{"compound": "α-Al2O3", "space_group": "R-3c", "system": "Y on Al's site next to Y on Al's site, charge +1, spin 1/2, about C1 symmetry, nucleus: Al with 6 O at 1.85 to 1.97 Å, 1.88 Å from the atom with the most spin", "method": "HSE06 hybrid DFT", "remark": "the isotropic part lacks core polarization", "isotropic ²⁷Al hyperfine coupling a [MHz]": -14.6, "axial ²⁷Al hyperfine coupling b (A∥ = a + 2b) [MHz]": 0.81}
{"compound": "2H-aluminium nitride", "system": "complex formed by a scandium-on-aluminum substitution and a nitrogen self-interstitial (Sc_Al–N_i), charge +1, spin 1, about Cs symmetry, nucleus: Al with 4 N at 1.86 to 1.94 Å, 4.41 Å from the atom with the most spin", "method": "HSE06 hybrid DFT", "remark": "the isotropic part lacks core polarization", "isotropic ²⁷Al hyperfine coupling a [MHz]": 2.87, "axial ²⁷Al hyperfine coupling b (A∥ = a + 2b) [MHz]": 0.49}
{"compound": "bixbyite In2O3", "space_group": "Ia-3", "system": "Al on In's site next to Zn on In's site, charge 0, spin 1/2, on the In site with 6 O at a mean 2.18 Å and the In site with 6 O at a mean 2.19 Å, about C1 symmetry, nucleus: Al with 6 O at 1.91 to 2.02 Å, part of the defect, 1.99 Å from the atom with the most spin", "method": "DD-PBE0 on HSE06 geometries", "remark": "a lower, rearranged state exists; the isotropic part lacks core polarization", "isotropic ²⁷Al hyperfine coupling a [MHz]": -19.2, "axial ²⁷Al hyperfine coupling b (A∥ = a + 2b) [MHz]": 0.87}
{"compound": "monoclinic gallium sesquioxide", "system": "complex formed by an aluminum-on-gallium substitution and a lithium-on-gallium substitution (AlGa–LiGa), charge +1, spin 3/2, on the Ga site with 4 O at a mean 1.84 Å and the Ga site with 6 O at a mean 2.00 Å, about C1 symmetry, nucleus: Al with 6 O at 1.87 to 2.02 Å, part of the defect, 1.94 Å from the atom with the most spin", "method": "DD-PBE0 on HSE06 geometries", "remark": "the ground state is unsure; the isotropic part lacks core polarization", "isotropic ²⁷Al hyperfine coupling a [MHz]": -7.21, "axial ²⁷Al hyperfine coupling b (A∥ = a + 2b) [MHz]": 0.42}
{"compound": "monoclinic HfO2", "space_group": "P21/c", "system": "Al on Hf's site next to interstitial Cu, charge -1, spin 1/2, about C1 symmetry, nucleus: Al with 5 O at 1.84 to 2.00 Å and 1 Cu at 2.53 Å, part of the defect, 2.53 Å from the atom with the most spin", "method": "r2SCAN on HSE06 geometries", "remark": "this charge is never the stable one; the isotropic part lacks core polarization", "isotropic ²⁷Al hyperfine coupling a [MHz]": -1.54, "axial ²⁷Al hyperfine coupling b (A∥ = a + 2b) [MHz]": 0.22}
{"compound": "HfZrO4", "space_group": "Pc", "system": "Al on Zr's site next to W on Hf's site, polar orthorhombic phase, Hf and Zr in alternate (001) planes, charge +2, spin 1/2, about C1 symmetry, nucleus: Al with 6 O at 1.92 to 1.99 Å, part of the defect, 1.93 Å from the atom with the most spin", "method": "r2SCAN on HSE06 geometries", "remark": "the isotropic part lacks core polarization", "isotropic ²⁷Al hyperfine coupling a [MHz]": -25.6, "axial ²⁷Al hyperfine coupling b (A∥ = a + 2b) [MHz]": 0.78}
{"compound": "wurtzite gallium mononitride", "space_group": "P63mc, #186", "system": "complex formed by an aluminum-on-gallium substitution and a lithium-on-gallium substitution (AlGa–LiGa), charge 0, spin 1, about C1 symmetry, nucleus: Al with 4 N at 1.84 to 1.92 Å, part of the defect, 3.86 Å from the atom with the most spin", "method": "PBEsol on HSE06 geometries", "remark": "the isotropic part lacks core polarization", "isotropic ²⁷Al hyperfine coupling a [MHz]": -2.38, "axial ²⁷Al hyperfine coupling b (A∥ = a + 2b) [MHz]": 0.16}
{"compound": "ZrSiO4", "space_group": "I41/amd", "system": "Al on Si's site next to a vacancy of O, charge +2, spin 1/2, about C1 symmetry, nucleus: Al with 4 O at 1.69 to 1.85 Å, part of the defect, 2.83 Å from the atom with the most spin", "method": "DD-PBE0 on HSE06 geometries", "remark": "the isotropic part lacks core polarization", "isotropic ²⁷Al hyperfine coupling a [MHz]": 0.02, "axial ²⁷Al hyperfine coupling b (A∥ = a + 2b) [MHz]": 0.77}